Computed values

* VIr₃ (P6₃/mmc, No. 194): OFR2 (remark: doubtful: it includes the strain energy of another functional's geometry) formation energy from the elements -0.53 eV atom⁻¹
* Zn₃Al₂Zr₃N₈ (Cm, No. 8), neutral Zn self-interstitial, 32-atom supercell, referenced to the pure elements: LDA (remark: doubtful: it includes the strain energy of another functional's geometry) E_f 2.30 eV
* Zr₂VAl₃ (R-3m, No. 166), Si dopant on an Al site, on 1 of 12 sublattice sites: PBEsol substitution energy E_sub -0.64 eV
* LuAP (LuAlO₃) (Imma, No. 74), Ge dopant on an Al site, on 1 of 8 sublattice sites: LDA (remark: doubtful: it includes the strain energy of another functional's geometry) substitution energy E_sub 6.87 eV
* Sc₆RuCo (I4/mmm, No. 139): r2SCAN (remark: doubtful) bulk modulus B_0 74 GPa
* InAl₃As₂Sb₂ (Cmm2, No. 35), Si dopant on an As site, Si doping level: 25%: r2SCAN calculated widest gap in the density of states around E_F 0.742 eV, calculated HOMO-LUMO gap 0.000 eV
* Mo2V2S5Te3 (P3m1), Bi substituting for Te (site 1 of 3), 1 in 9: optB88-vdW electronic density of states near the Fermi level (within about 0.4 eV) 0.423 states/eV per atom, near-E_F spin polarization -20.99 %, net spin magnetization integrated over the cell 4.477 μB, maximum atom-resolved spin moment 0.751 μB
* SrPb₂O₂Cl₂ (C2/m, No. 12), ultrathin sheet, thickness 1 layer: rVV10 IP 6.21 eV
* Nb₈CN₄ (P4/mmm, No. 123), P dopant on a N site, P doping level: 25%: MVS electronic density of states near the Fermi level (within about 0.4 eV) 0.620 states/eV per atom
* TiPtSi₂ (Pmn2₁, No. 31), (100) surface plane, 8.0-Å-thick slab: HSE06 calculated band-gap energy 0.00 eV
* Pt₂CuGa (I4/mmm, No. 139), (100) surface plane, 6.0-Å-thick slab: MS-PBEl E_vac − E_F 4.87 eV
* Ge₃Si (I-42d, No. 122), (110) surface plane, slab thickness 7.9 Å, H-passivated: r2SCAN+D3(BJ) E_surf with the bulk solid and H₂ molecules as reference states 0.396 J/m²
* ScHf₂Rh₄Zn (R-3m, No. 166), (10-10) surface plane, 5.2-Å-thick slab: HSE12s (remark: doubtful) electronic density of states near the Fermi level (within about 0.2 eV) 0.473 states/eV per atom
* magnesium sesquicarbide (Mg₂C₃) (C2/m, No. 12), W dopant on a Mg site, on 1 of 16 sublattice sites: HSE06 calculated widest gap in the density of states around E_F 0.561 eV, calculated HOMO-LUMO gap 0.561 eV, net spin magnetization integrated over the cell 2 μB, maximum atom-resolved spin moment 0.981 μB
* Ti₂Ni₂AlBi (I-42d, No. 122), (110) surface plane, 10.3-Å-thick slab: LDA E_vac − E_F 4.27 eV
* CaLaS₂, thin film exposing the (110) face, roughly 12 Å in thickness, corresponding to a {100} face of the cubic parent: HSE06 electronic density of states near the Fermi level (within about 0.2 eV) 0.266 states/eV per atom